DFT results

When Ge2TiSiO8 (No. 47) is calculated with RPA@r²SCAN, the energy of mixing from GeSiO4 and GeTiO4 in the Pmmm structure is 19.41 meV/atom.